First-principles data

Task: estimate the PET-OMat-S (machine-learned potential) result for HfZr<sub>5</sub>AuSn in Pmm2.
Answer: bulk modulus 110 GPa

Q: What does PET-OMat-S (machine-learned potential) give for CaLaIrNi in Amm2?
A: The bulk modulus is 53 GPa.

Q: What does PET-OMAD-S (machine-learned potential) give for La<sub>3</sub>AuCu<sub>2</sub> in P4/mmm?
A: The bulk modulus is 65 GPa.

Q: What does DFT (PBEsol) give for CoNi2Ge3 in P4/mmm?
A: The bulk modulus is 159 GPa.

Task: estimate the PET-OMAD-S (machine-learned potential) result for In<sub>6</sub>P<sub>5</sub>As in P-4m2.
Answer: bulk modulus 63 GPa

Q: What does HISS give for YRhIn2 in Cmcm?
A: The bulk modulus is 99 GPa.

Task: estimate the hybrid DFT (HSE06) result for Ba<sub>2</sub>NiSi<sub>3</sub> in Pmm2.
Answer: bulk modulus 62 GPa

Q: What does DFT (LDA) give for fcc lead?
A: The bulk modulus is 52 GPa.
Experiment gives it a bulk modulus of 43 GPa (300 K).